Simulation summary

| crystal | symmetry | case | method | result |
|---|---|---|---|---|
| Cu2Ge | P4/nmm | lattice parameters set to Cu2Sb values | GGA-PBEsol | mean distance to the nearest neighbour 2.588 Å; mean distance from the Ge site to its 9 nearest neighbours 2.708 Å |
| zincblende ZnO | - | uniaxial [110] strain of +2.4%, laterally clamped | GGA-PBEsol | mean distance to the nearest neighbour 1.985 Å; shortest distance from Zn to its first shell of neighbours 1.985 Å; longest distance from Zn to its first shell of neighbours 1.988 Å |
| TlGaSe2 | I4/mcm | lattice parameters set to TlInSe2 values | r²SCAN | mean distance to the nearest neighbour 2.726 Å; mean distance from the Ga site to its 4 nearest neighbours 2.484 Å |
| ScGaN2 | P3m1 | +2% biaxial strain in the (0001) plane, other dimensions held | GGA-PBEsol | mean distance to the nearest neighbour 2.008 Å; shortest distance from Ga to its first shell of neighbours 1.961 Å; longest distance from Ga to its first shell of neighbours 2.049 Å |